{"formula": "gas-phase oxidative addition MoHCp(CO)2 + H2 → MoH3Cp(CO)2", "xc": "ωB97M-V//ωB97X-D3(BJ)", "remark": "this method missed its lab check on transition metals' reaction enthalpies", "heat of reaction ΔH at 298 K [kJ/mol]": -109.4, "reaction Gibbs energy Δ_rG at 100 °C and 1 bar [kJ/mol]": -62.9, "reaction Gibbs energy Δ_rG at 200 °C and 1 bar [kJ/mol]": -50.1, "reaction Gibbs energy Δ_rG at 300 °C and 1 bar [kJ/mol]": -37.2, "reaction Gibbs energy Δ_rG at 400 °C and 1 bar [kJ/mol]": -24.3}
{"formula": "bare monoclinic-phase ZrO2 (-111) substrate", "case": "surface O atom (bonded to Zr, and to C of the adsorbate; 0.5 Å above the adsorbate-free surface's top heavy atom) beside reacted CF2 (split into CF (on O and Zr) and F (on Zr)), at a coverage of 0.75/nm²", "xc": "r²SCAN ΔSCF on r²SCAN+rVV10 geometries", "remark": "its lab check passed, but had no case like this; other products may be lower", "O 1s core-level binding energy (CLBE, from the surface's pre-adsorption vacuum level, aligned to one measured peak) [eV]": 537.76, "ΔBE(O 1s) vs. the substrate peak [eV]": 2.61, "O 1s initial-state shift vs. the substrate line [eV]": 1.41, "relaxation contribution to the O 1s chemical shift with respect to the substrate peak [eV]": 1.20}
{"formula": "bare, unpassivated (110) GaAs", "case": "Cl atom (bonded to Cl, and to Ga of the surface) of intact adsorbed Cl2, at a coverage of 0.74/nm²", "xc": "r²SCAN+rVV10", "remark": "at best metastable, as a reacted form is lower", "interatomic distance between bonded Cl atoms [angstrom]": 2.28, "Cl(adsorbate)-Ga(surface) bond distance [angstrom]": 2.35, "perpendicular height above the outermost heavy atom of the adsorbate-free substrate [angstrom]": 1.3}
{"formula": "hydroxylated α-cristobalite SiO2(101) (single silanols, 4.9 OH/nm²)", "case": "surface O atom (bonded to Si, and to Sb of the adsorbate; 0.3 Å below the adsorbate-free surface's top heavy atom) beside the adsorbed product of the step O-Sb(NMe2)2* + H → O-Sb(NMe2)* + HNMe2 (earlier: Sb(NMe2)3 binds at O-H and loses NMe2 as HNMe2), at a coverage of 0.61/nm²", "xc": "r²SCAN on r²SCAN+rVV10 geometries", "remark": "the product may have lower forms; less sure, as electrons probably drifted into a level that the hole pulls down", "Bader atomic charge q(O) in the core-hole final state, hole charge counted [e]": -0.87}
{"formula": "a-In–Ga–Zn–O with cation ratio In:Ga:Zn = 4:1:1", "case": "In atom (with a share of the trapped electrons; neighbours O at 2.14, 2.18, 2.19, 2.19 and 2.38 Å; nearest metal In at 2.79 Å; 2.05 Å from the defect) at an O vacancy (charge 0; the missing O was bonded to 4 In; nearest metals In at 2.0 Å, In at 2.1 Å, In at 2.5 Å, In at 2.7 Å and Ga at 3.4 Å)", "xc": "r2SCAN", "remark": "a learned potential made the glass", "change in atomic-sphere s occupancy Δn_s (same atom, with the defect minus without)": 0.07}
{"formula": "a 5-atom Re cluster on Si(111), with one CH3 on each top Si atom", "case": "lowest form found, unreacted with the surface", "xc": "PBEsol", "remark": "the same calculation in r2SCAN+rVV10 missed its lab check; rests on an intact structure that is metastable against reacting with the surface", "E_b/n relative to isolated adatoms (positive = attractive) [eV]": 4.43, "ΔE of fission into supported clusters of size 3 and 2 [eV]": 7.38}
{"formula": "uncovered (10-10) surface of hexagonal wurtzite-type ZnO", "case": "ordered monolayer of the sulfonic acid C4H10O3S (R-SO3H → RSO3* + H*, R = butyl, H* on a surface anion), surface density 2.39 molecules per nm², 2 in each cell", "xc": "rev-vdW-DF2", "count of tail torsion angles in the gauche state [per cell]": 0, "average number of molecule–surface bonds [per molecule]": 2, "mean molecule–substrate oxygen–zinc bond distance [angstrom]": 2.02}
{"formula": "ordered Hf0.5Zr0.5O2", "sg": "P-1", "case": "rhodium substituting for hafnium, atomically ordered alloy", "xc": "r²SCAN with HSE06 band edges", "remark": "less sure for a partly filled d or f shell; an unsure finite-size correction; the host's gap may be too narrow", "transition level ε(3-/5-) measured from the VBM [eV]": 5.03, "transition level ε(3-/5-) measured down from the CBM [eV]": 0.35}